DFT results

compound  case  functional  remark  quadrupole coupling C_Q of ¹⁷O [MHz]  field-gradient asymmetry η
InGaZnO4 in a low-density amorphous state at 5.53 g/cm³  O atom (bonded to 1 In, 1 Ga and 2 Zn; 2.64 Å from the defect) at an O vacancy holding two H (charge +2; as one H on metal and a hydroxyl; the missing O was bonded to 2 In and 1 Zn; nearest metals In at 2.1 Å, In at 2.1 Å, Zn at 2.6 Å, Zn at 3.6 Å and Zn at 3.6 Å)  r2SCAN  such values missed their lab check; a learned potential made the glass  2.47  0.51